Calculated properties

According to WC, Ru2GeSi(110) surface in P4/mmm, no. 123 (8.3 Å slab) (remark: doubtful: it includes the strain energy of another functional's geometry) has a specific surface energy of 1.67 J m-2.

At the revPBE+D3(BJ) level, L12 NaPb3(111) surface (11.2 Å slab) (remark: doubtful: it includes the strain energy of another functional's geometry) shows a specific surface energy of 0.72 J m-2.

According to DFT-PBEsol, LiAuAsCl(010) surface in Pmmn, no. 59 (11.9 Å slab) has a specific surface energy of 0.49 J m-2.

According to WC, the (010) surface of WMoGeSi3 in Amm2 (9.1 Å film) (remark: doubtful: it includes the strain energy of another functional's geometry) has a specific surface energy of 2.29 J m-2.